Computed values

Calculations on Ca₂BiHfO₆ [R3] with DFT (r2SCAN) yield a mean phonon frequency (Ca) of 223 cm-1, a mean phonon frequency (Bi) of 127 cm-1, a mean phonon frequency (Hf) of 152 cm-1 and a mean phonon frequency (O) of 364 cm-1. With r2SCAN+U, we obtain for Sr₂Ni(SeO₃)₂Cl₂ [P2₁/c] a mean phonon frequency (Sr) of 115 cm-1, a mean phonon frequency (Ni) of 198 cm-1, a mean phonon frequency (Se) of 259 cm-1, a mean phonon frequency (Cl) of 158 cm-1 and a mean phonon frequency (O) of 427 cm-1. With DFT (r2SCAN), we obtain for Gd2ZrO5 [Cmcm] a mean phonon frequency (Gd) of 147 cm-1, a mean phonon frequency (Zr) of 224 cm-1 and a mean phonon frequency (O) of 399 cm-1. With DFT (r2SCAN), we obtain for Na₄Cd₂Si₃O₁₀ [C2/c] a mean phonon frequency (Na) of 202 cm-1, a mean phonon frequency (Cd) of 128 cm-1, a mean phonon frequency (Si) of 582 cm-1 and a mean phonon frequency (O) of 476 cm-1. With DFT (r2SCAN), we obtain for Sr4SnO6 [R-3c] a mean phonon frequency (Sr) of 141 cm-1, a mean phonon frequency (Sn) of 213 cm-1 and a mean phonon frequency (O) of 359 cm-1. With DFT (r2SCAN), we obtain for Cu2IrO5 [C2/c] a mean phonon frequency of 354 cm-1, a Debye temperature of the mean phonon frequency of 680 K, a widest phonon gap of 49 cm-1, a zero point energy of 65.9 meV/atom and an isochoric specific heat at 298 K of 0.384 J/(g K). With DFT (r2SCAN), we obtain for AgCuF₆ [P312] a mean phonon frequency (Ag) of 198 cm-1, a mean phonon frequency (Cu) of 279 cm-1 and a mean phonon frequency (F) of 300 cm-1. With DFT (r2SCAN), we obtain for Ti₂Pd₃ [Cmcm] a mean phonon frequency (Ti) of 203 cm-1 and a mean phonon frequency (Pd) of 122 cm-1. Calculations on SrFe₂As₂ [I4/mmm] with DFT (r2SCAN) yield a mean phonon frequency (Sr) of 96 cm-1, a mean phonon frequency (Fe) of 188 cm-1 and a mean phonon frequency (As) of 161 cm-1. Calculations on LiBH₄·H₂O [P2₁/c] with r2SCAN+rVV10 yield a mean phonon frequency (Li) of 353 cm-1, a mean phonon frequency (H) of 1417 cm-1, a mean phonon frequency (B) of 562 cm-1 and a mean phonon frequency (O) of 388 cm-1. Calculations on PtGaO4 [I41md] with DFT (r2SCAN) yield a mean phonon frequency of 405 cm-1, a Debye temperature of the mean phonon frequency of 777 K, a widest phonon gap of 112 cm-1, a zero point energy of 75.4 meV/atom and an isochoric specific heat at 298 K of 0.327 J/(g K). Calculations on Sr₃WO₆ [P2₁/c] with DFT (r2SCAN) yield a mean phonon frequency (Sr) of 140 cm-1, a mean phonon frequency (W) of 185 cm-1 and a mean phonon frequency (O) of 400 cm-1. Calculations on Rb2MoO2S2 [C2/c] with r2SCAN+rVV10 yield a mean phonon frequency (Rb) of 80 cm-1, a mean phonon frequency (Mo) of 259 cm-1, a mean phonon frequency (O) of 418 cm-1 and a mean phonon frequency (S) of 218 cm-1. With r2SCAN+rVV10, we obtain for Ba₄TiSb₄ [P4₂/nmc] a mean phonon frequency (Ba) of 74 cm-1, a mean phonon frequency (Ti) of 232 cm-1 and a mean phonon frequency (Sb) of 92 cm-1. Calculations on Mg2NiWO6 [R3] with r2SCAN+U yield a mean phonon frequency (Mg) of 325 cm-1, a mean phonon frequency (Ni) of 213 cm-1, a mean phonon frequency (W) of 192 cm-1 and a mean phonon frequency (O) of 465 cm-1. With DFT (r2SCAN), we obtain for double perovskite Sr₂TmSbO₆ a mean phonon frequency (Sr) of 130 cm-1, a mean phonon frequency (Tm) of 154 cm-1, a mean phonon frequency (Sb) of 252 cm-1 and a mean phonon frequency (O) of 408 cm-1. With r2SCAN+rVV10, we obtain for Rb₅Au₃O₂ [Pbam] a mean phonon frequency (Rb) of 76 cm-1, a mean phonon frequency (Au) of 56 cm-1 and a mean phonon frequency (O) of 341 cm-1. With r2SCAN+U, we obtain for Sr₃V₂O₆ [P1̄] a mean phonon frequency (Sr) of 148 cm-1, a mean phonon frequency (V) of 287 cm-1 and a mean phonon frequency (O) of 381 cm-1. With r2SCAN+rVV10, we obtain for FrRb2Au3Sb2 [R-3m] a mean phonon frequency (Fr) of 38 cm-1, a mean phonon frequency (Rb) of 74 cm-1, a mean phonon frequency (Au) of 59 cm-1 and a mean phonon frequency (Sb) of 118 cm-1. With DFT (r2SCAN), we obtain for alpha-ThC2 [C2/c] a mean phonon frequency (Th) of 100 cm-1 and a mean phonon frequency (C) of 568 cm-1. With DFT (r2SCAN), we obtain for MgIn₂P₂ [P6₃/mmc] a mean phonon frequency of 172 cm-1, a Debye temperature of the mean phonon frequency of 331 K, a widest phonon gap of 0 cm-1, a zero point energy of 32.0 meV/atom and an isochoric specific heat at 298 K of 0.369 J/(g K). Calculations on YAgO₃ [Pbcm] with DFT (r2SCAN) yield a mean phonon frequency (Ag) of 207 cm-1, a mean phonon frequency (Y) of 163 cm-1 and a mean phonon frequency (O) of 417 cm-1. With r2SCAN+U, we obtain for RbNa₇Co₂O₆ [C2/m] a mean phonon frequency (Rb) of 65 cm-1, a mean phonon frequency (Na) of 208 cm-1, a mean phonon frequency (Co) of 202 cm-1 and a mean phonon frequency (O) of 347 cm-1. With r2SCAN+U, we obtain for Co₁₀Ge₃O₁₆ [R3̄m] a mean phonon frequency (Co) of 212 cm-1, a mean phonon frequency (Ge) of 292 cm-1 and a mean phonon frequency (O) of 448 cm-1.